Computed values

Crystal, Symmetry, System, Functional, Surface energy γ [J m-2]
CdAs2, I4122, (110) surface, r2SCAN+rVV10, 0.74
ordered In0.2Al0.8N, I-4, (312) slab, DFT (r2SCAN), 2.27